SrAuSnPb (Amm2) (1 + 1 superlattice) was studied in PET-OMAD-S (machine-learned potential), where its maximum zone-centre phonon frequency ω_max of the modelled cell equals 168.4 cm-1.